Computed values

Calculations on the reaction O-H* + Al(iBu)3 → O-Al(iBu)2* + isobutane (first ligand exchange) on SiO₂(101) (α-cristobalite, 4.9 single silanols/nm²) (1.63 nm² supercell) with r2SCAN+rVV10 yield a TS bond length of the new H-C bond of 1.63 Å, a TS bond length of the new Al-O bond of 1.89 Å, a saddle-point distance R(O···H) of the bond broken in the reaction of 1.12 Å, a saddle-point distance R(Al···C) of the bond broken in the reaction of 2.07 Å and an imaginary wavenumber of the transition state (lower limit) of 874 1/cm.
Calculations on a short-circuited TaN(111)/Hf₀.₅Zr₀.₅O₂(001)/TaN(111) capacitor with a polar Pca2_1 film and Ta-terminated electrodes (8 cation planes thick, ordered alloy, rock-salt TaN strained to fit the film, abrupt single-domain model, polarization counted from cubic fluorite, with 1/2 N added for each outermost cation at its top interface) with spin-polarized r2SCAN+rVV10 on geometries relaxed without spin (remark: not checked against measurements; an electrode reconstructed) yield a ΔE (Pup state minus P_down state) of 0.53 J/m².
With LAK with a full core hole on r2SCAN geometries, we obtain for an O atom (neighbours Zn at 1.99 Å (which has 4 O), In at 2.04 Å (4 O), In at 2.10 Å (5 O); 2.31 Å from the defect) at an O vacancy (charge +2; the missing O was bonded to 2 In, 1 Ga and 1 Zn; nearest metals In at 2.3 Å, Zn at 2.4 Å, In at 2.4 Å, Ga at 2.7 Å and Zn at 3.2 Å) in a-InGaZnO₄ model prepared by cooling at 3 K/ps (remark: such values missed their lab check; a learned potential made the glass) a chemical shift of the O K absorption edge onset vs. the same atom with the defect absent of -1.08 eV and an O K-edge XAS spectral centroid relative to that of the same atom in the absence of the defect of -0.18 eV.
With PBEsol on r2SCAN geometries, we obtain for a substitutional Mo impurity at the Si site in RhSi (space group #62) (remark: not checked against measurements) a solution energy of Mo relative to bulk Mo and bulk Si of 3.83 eV.
With RPBE//r2SCAN+rVV10, we obtain for the reaction O-H* + O-Mg(OH)* → (O)2Mg* + H2O (condensation; following O-H* + MgCp2 → O-Mg(C5H5)* + CpH and then O-Mg(C5H5)* + H2O → O-Mg(OH)* + CpH; the grafted Mg is bonded to one O and two OH of the surface) on hydroxylated MgO(111), with 13.1 bridging OH per nm² (0.91 nm² supercell) (remark: not checked against measurements; other bonds change too) an energy of reaction including desorption of the gaseous product of 1.96 eV.
With GGA-PBEsol, we obtain for the band of the Hf-F stretch of F bonded to three Hf (mixed with the skeletal bend at Hf bonded to four F and three O; skeletal bend at Hf bonded to five F and three O; 3 modes per cell) on fluorinated monoclinic HfO2(-111), with 18.3 F per nm² (cell area 1.3 nm²) (remark: not checked against measurements; less sure, as it couples to atoms that were held) an infrared intensity per cell for polarization perpendicular to the surface of 0.1 km/mol.
Calculations on Ni(CH2CHCH2)2 adsorbed on Ni-terminated δ-Ni2Si(100) (axes b < a < c) precovered with 5.7 Cl per nm² (1.05 nm² cell) with RPBE//rev-vdW-DF2 (remark: the same calculation in rev-vdW-DF2 missed its lab check on clean surfaces) yield a binding energy to the surface (negative if bound) of 0.59 eV.
Calculations on the surface reaction TaBr₅* → TaBr₄* + Br* on silicon-terminated TaSi₂(101̄2) precovered with 6.5 CH₃/nm² (surface cell area 1.53 nm²) with harmonic transition-state theory on r2SCAN+rVV10//rev-vdW-DF2 (remark: the same calculation in rev-vdW-DF2 missed its lab check on clean surfaces' barriers; the saddle has no imaginary mode on a rigid slab; the surface itself rearranges; the layer rearranges into a higher form than its reference, and a lower one may exist; getting through the layer probably has a higher barrier; may be too fast, as any rise to the separated fragments isn't counted) yield a common logarithm of the reaction probability per surface collision from the gas phase at 300 °C, layer blocking not included of -2.8.
Calculations on tetragonal MoSi₂(110) ∥ α-quartz SiO₂(0001) (O-terminated) coincidence interface with Sb on an Si site (1 solute per 1.59 nm², 9:7 surface unit cell match, twist angle 19°, SiO₂ strain 4.4% and 4%) with r²SCAN (remark: not checked against measurements; an idealized interface, with no sites tried inside the SiO2; the partner has distorted; the conductor would break within itself first; the fracture surfaces are metastable; the bare oxygen-rich face may have a lower form) yield a surface segregation energy of a substitutional solute from bulk MoSi₂ onto the MoSi₂ fracture surface (< 0 when bound) of -3.61 eV.
With ωB97M-V//r2SCAN+rVV10, we obtain for acetic acid adsorbed on bare rutile GeO2(110) (coverage 0.93 per nm², reacted: split into C2H3O2 (on Ge) and H (on O), 1 O-H bond opened) (remark: depends on the slab's thickness; other products may be lower) a reaction energy for chemisorption from the gas, with reaction at the surface (negative = exothermic) of -2.76 eV.
Calculations on a C atom (in a molecule with no bond to the surface; bonded to H, 2 C and Hf; one of 5 alike) of intact adsorbed HfCp(NMe2)3 on H-covered Ru(0001) (θ = 1 ML, fcc sites) (surface coverage 0.99 nm⁻²) with r2SCAN on r2SCAN+rVV10 geometries (remark: at best metastable, as a reacted form is lower) yield a ground-state q_Bader(C) of -0.21 e and a full span of initial-state C 1s XPS shifts within the set of like atoms (highest − lowest) of 0.15 eV.
With HSE, we obtain for a substitutional Sc impurity at the Si site adjacent to a C vacancy in 4H-SiC (4H polytype, charge -2, spin 1/2, on the hexagonal site of C and the quasi-cubic site of Si, about Cs symmetry, nucleus: Si with 4 C at 1.87 to 1.89 Å, 5.83 Å from the atom with the most spin, mean of 2 alike) a local spin population from Voronoi analysis of 0.003 electrons, a PAW-sphere s spin population of the atom of 0.001 electrons and a Np↑ − Np↓ in the atom's PAW sphere of 0.001 electrons.
Calculations on S replacing Zn at a full screw dislocation in ZnS (space group #216) (Burgers vector 1/2⟨110⟩, line along ⟨110⟩, core structure: shuffle set, in the middle of a six-membered ring, one defect per 15.2 Å of line) with r²SCAN yield a nearest-neighbor distance of S at the dislocation core, charge state -2 of 2.10 Å, a Löwdin charge on S at the dislocation core in charge state -2 of -0.45 e, a lowest-energy site to core center distance (q = -2) of 1.9 Å and an excess Voronoi cell volume in the defect-free core at its preferred segregation site (charge state -2) of 0.8 %.
With LAK on r2SCAN geometries, we obtain for anatase TiO2 (I41/amd) with W on 6.25% of the Ti sites (1.8×10²¹ cm⁻³) (periodic array of neutral dopants, at the undoped r2SCAN lattice, no spin-orbit coupling) (remark: not checked against measurements) a number of free electrons per dopant atom of 2.
Calculations on a neutral S atom on C's site in H-covered diamond(111) (0.88 nm² cell) with r2SCAN+rVV10 (remark: this method missed its lab check; a carrier lies partly on the slab's underside; includes a rearrangement of the surface; its electronic state is in doubt) yield a layer-8-to-layer-2 segregation energy, negative if favored of -4.38 eV.
Calculations on the reaction In(CH3)3(g) + H* → In(CH3)2* + CH4(g) (exchange with a surface group; the molecule's C atom bonds to the surface group's H atom, and the rest of the molecule stays on the surface) at a surface In atom on InN(0001):H (0.75 ML H coverage, 1.30 nm² surface cell) with RPBE//r2SCAN+rVV10 (remark: not checked against measurements; a carrier lies partly on the slab's underside; other bonds change too) yield an activation energy from the start of the reaction path of 1.48 eV and a transition-state energy relative to the separated reactants of 1.02 eV.
Calculations on an O atom (bonded to 1 In and 2 Ga; 1.90 Å from the defect) at an O vacancy holding two H (charge +2; as one H on metal and a hydroxyl; the missing O was bonded to 2 In and 2 Ga; nearest metals Ga at 1.7 Å, In at 2.3 Å, In at 2.4 Å, Ga at 2.6 Å and In at 3.5 Å) in a-In–Ga–Zn–O with cation ratio In:Ga:Zn = 3:2:1 with r²SCAN (remark: not checked against measurements; a learned potential made the glass; without the cell's charged background, about 0.2 eV higher per unit of positive charge; with the core hole its sign may differ) yield an initial-state oxygen 1s core-electron binding energy minus its mean value in the film without defects of 0.39 eV and an initial-state O 1s core-level shift (CLS) from the same atom's binding energy in the pristine structure of 0.44 eV.
With GGA-PBEsol, we obtain for a single Au adatom at an A step (with a square microfacet) of Re(0001) (remark: the same calculation in r2SCAN+rVV10 missed its lab check on metal adatoms) a ΔE_ads at the bottom of the step, from the free atom (negative for exothermic adsorption) of -4.559 eV.
With HSE, we obtain for a substitutional Os impurity at the Cd site in zincblende CdTe (space group #216) (μ_tot(q = +1) = 1 μB, μ_tot(q = 0) = 2 μB) (remark: the spin is unsure) a ΔQ (+1/0) of 5.40 amu^½ Å and a max. atomic displacement, +1/0 of 0.19 Å.
Calculations on an O atom (bonded to 1 In and 3 Zn; 2.96 Å from the defect) at an O vacancy with one H 4.0 Å away (charge -1; as H on metal; the missing O was bonded to 4 Zn; the metals nearest to the vacant site are In at 1.9 Å, Zn at 2.0 Å, Zn at 2.0 Å, Zn at 2.0 Å and In at 3.2 Å) in amorphous In-Zn oxide (In:Zn = 1:5) with r²SCAN (remark: such values missed their lab check; a learned potential made the glass; it may ionize in a larger cell; metals trap two of the electrons, and in HSE06 such forms are almost never as stable as charge +1) yield a ¹⁷O quadrupole coupling C_Q (eQV_zz/h) of 3.37 MHz and a η (EFG) of 0.25.
Calculations on adsorbed CH₃CHCH₂ on RhAl(110) (mixed Al/Rh termination, Al(CH₃) precoverage 5.9 nm⁻²) (surface cell area 1.01 nm²) with RPBE//rev-vdW-DF2 (remark: the same calculation in rev-vdW-DF2 missed its lab check on clean surfaces) yield a binding energy to the surface (negative if bound) of 0.09 eV.
Calculations on a Si vacancy near the Si₄O₅N₂/Si(001) interface (Si region, 3.4 Å from interface no. 1, 4 Si in the site's first coordination shell, εF at the Si valence band top, atoms exchanged with elemental Si) with HISS (remark: one site in one model; a nearby site is lower; a lower state of another sort isn't counted; a broken-symmetry spin state; not checked against measurements) yield a formation energy, charge state 0 of 4.64 eV.
With rev-vdW-DF2, we obtain for the reaction Al(CH3)3* → Al(CH3)2* + CH3* on Al-terminated γ-TiAl(110) precovered with 8.8 Cl per nm² (surface cell area 1.37 nm²) (remark: this method missed its lab check on clean surfaces' barriers; the layer has a lower arrangement that the search missed; the surface itself rearranges; counts from the reactant's rearranged layer; the search may have missed a lower arrangement of the layer; may include a further rebuilding of the surface; the layer is metastable; any barrier to entering the layer is left out) an Ea,app (from the gas-phase reactant) of -0.34 eV.
With r²SCAN, we obtain for magnesium and germanium co-doped AlN, rocksalt phase, at 12.5% and 12.5% of the cation sites, respectively (zero stress, one Al₃₆Mg₆Ge₆N₄₈ special quasirandom structure (SQS)) (remark: the same calculation in HSE06 missed its lab check) a computed bandgap (counting any defect levels) of 3.1 eV.